{"compound": "hafnium tungsten oxide (HfW₂O₈)", "space_group": "#12", "method": "r2SCAN+rVV10", "formation energy [eV per atom]": -2.70}
{"compound": "chalcopyrite CuGaSe2", "space_group": "I-42d", "method": "r2SCAN+rVV10", "formation energy [eV per atom]": -0.56, "experiment": "formation enthalpy = -0.8203 eV/atom"}
{"compound": "BaSr₈Ca₄ intermetallic", "space_group": "#87", "method": "DFT-r2SCAN", "formation energy [eV per atom]": 0.01}
{"compound": "yttrium nickel germanide (YNiGe₂)", "space_group": "#63", "method": "DFT-r2SCAN", "formation energy [eV per atom]": -0.75}
{"compound": "yttrium rhodium carbide (YRh₃C)", "space_group": "#221", "method": "DFT-r2SCAN", "formation energy [eV per atom]": -0.55}
{"compound": "K₂Cd₂Si₂O₇", "space_group": "#162", "method": "PBE0", "formation energy [eV per atom]": -2.14}
{"compound": "cesium rhodium arsenide (CsRh₂As₂)", "space_group": "#139", "method": "r2SCAN+rVV10", "formation energy [eV per atom]": -0.72}
{"compound": "PaSc3Os4", "space_group": "P4/mmm", "method": "DFT-r2SCAN", "formation energy [eV per atom]": -0.50}
{"compound": "La₂Al₂Pb₃ intermetallic", "space_group": "#12", "method": "DFT-r2SCAN", "formation energy [eV per atom]": -0.44}
{"compound": "rubidium copper oxide (RbCuO)", "space_group": "#139", "method": "r2SCAN+rVV10", "formation energy [eV per atom]": -1.07}
{"compound": "spinel MgCo₂O₄", "method": "DFT-r2SCAN", "formation energy [eV per atom]": -1.84}
{"compound": "Ca₃(BO₃)₂", "space_group": "#58", "method": "DFT-r2SCAN", "formation energy [eV per atom]": -3.12, "experiment": "Ca3(BO3)2 (R-3c): formation enthalpy = -3429.1 kJ/mol (298 K)"}
{"compound": "ordered GeTe₀.₅Se₀.₅", "space_group": "#166", "method": "DFT-r2SCAN", "formation energy [eV per atom]": -0.06}
{"compound": "NH₄MnF₃", "space_group": "#62", "method": "r2SCAN+U", "formation energy [eV per atom]": -1.63}
{"compound": "Na₄SnGe₂S₆", "space_group": "#5", "method": "DFT-HSE06", "formation energy [eV per atom]": -0.89}
{"compound": "Sc₂Co₃Cu intermetallic", "space_group": "#166", "method": "DFT-r2SCAN", "formation energy [eV per atom]": -0.27}
{"compound": "Ba₃Pb₂(BO₃)₃Cl", "space_group": "#20", "method": "r2SCAN+rVV10", "formation energy [eV per atom]": -2.65}
{"compound": "Rh₄GeSb₃", "space_group": "#6", "method": "DFT-r2SCAN", "formation energy [eV per atom]": -0.53}
{"compound": "titanium niobium silicide (Ti₂NbSi₂)", "space_group": "#127", "method": "DFT-r2SCAN", "formation energy [eV per atom]": -0.80}
{"compound": "Sb₄O₅Br₂", "space_group": "#14", "method": "r2SCAN+rVV10", "formation energy [eV per atom]": -1.30}
{"compound": "chalcopyrite AgAlSe2", "space_group": "I-42d", "method": "DFT-HSE06", "formation energy [eV per atom]": -0.77}
{"compound": "thallium niobium oxide (TlNbO₄)", "space_group": "#15", "method": "DFT-r2SCAN", "formation energy [eV per atom]": -1.99}
{"compound": "lanthanum indium telluride (La₂InTe)", "space_group": "#63", "method": "DFT-r2SCAN", "formation energy [eV per atom]": -1.25}
{"compound": "tungsten aluminum boride (WAlB)", "space_group": "#63", "method": "DFT-r2SCAN", "formation energy [eV per atom]": -0.33}